DD-PBE0 on HSE06 geometries run on m-hafnium oxide, osmium replacing hafnium (OsHf), charge -3, spin 1/2, about C1 symmetry, nucleus: O with 2 Hf at 2.02 to 2.13 Å and 1 Os at 2.09 Å, 2.09 Å from the atom with the most spin (remark: this charge is never the stable one) finished: isotropic ¹⁷O hyperfine coupling a = 2.24 MHz, axial ¹⁷O hyperfine coupling b (A∥ = a + 2b) = -1.17 MHz, quadrupole coupling eQVzz/h of ¹⁷O = -2.56 MHz, net spin on the atom (in its Voronoi cell) = 0.011 electrons